DFT results

| compound | space group | case | method | volume [Å³/atom] |
|---|---|---|---|---|
| LaPtCu2 | R3m | - | PET-OMat-S (machine-learned potential) | 19.7 |
| thallium phosphide (TlP) | I4/m | at 1 GPa | SOGGA | 23.8 |
| Rb2TeS2 | Cmc2_1 | - | r²SCAN | 33.0 |
| InAl5As3P3 | P3m1 | - | PET-OMAD-S (machine-learned potential) | 22.4 |
| Hf6CdAg5 | Cmm2 | - | r²SCAN | 19.6 |
| TiNbP2 | P-3m1 | - | MS2 | 15.7 |
| NiCu2 | I4/mmm | - | GGA-PBEsol | 10.9 |
| ordered Lu2Te1.5S1.5 | Pm | - | r²SCAN | 29.0 |